Ge2SSe (space group P21/m), 2D form, 1 layer thick
functional: DFT (PBE)
reciprocal of the direction-averaged inverse hole effective mass: 0.295 m0

HfZrTiGeO8 (space group Pmmm)
functional: WC
reciprocal of the direction-averaged inverse hole effective mass: 1.846 m0

WSSe (space group P-3m1)
functional: PBE+D3(BJ)
reciprocal of the direction-averaged inverse hole effective mass: 0.754 m0

Ba2SrSi6N2O12 (space group P3)
functional: WC
reciprocal of the direction-averaged inverse hole effective mass: 1.957 m0

ScBiSSeTe, 2D form
functional: DFT (PBE)
remark: doubtful
reciprocal of the direction-averaged inverse hole effective mass: 0.290 m0

Y2TaNbO8 (space group C222)
functional: DFT (PBE)
remark: doubtful
reciprocal of the direction-averaged inverse hole effective mass: 2.888 m0

magnesium zinc oxide (MgZn3O4) (space group Amm2)
functional: SCAN
reciprocal of the direction-averaged inverse hole effective mass: 0.720 m0

1T-tin(IV) selenide (space group P-3m1)
functional: MS2
reciprocal of the direction-averaged inverse hole effective mass: 0.977 m0

Mg2Cd2HgTeSe4 (space group C2)
functional: DFT (r2SCAN)
reciprocal of the direction-averaged inverse hole effective mass: 0.345 m0
ΔH_mix relative to Mg2Cd2HgTe5 (C2) and Mg2Cd2HgSe5 (C2): 15.35 meV atom⁻¹

Bi4Sb4Se6Te5S (space group Pm)
functional: PBE+D3(BJ)
remark: doubtful
reciprocal of the direction-averaged inverse hole effective mass: 0.189 m0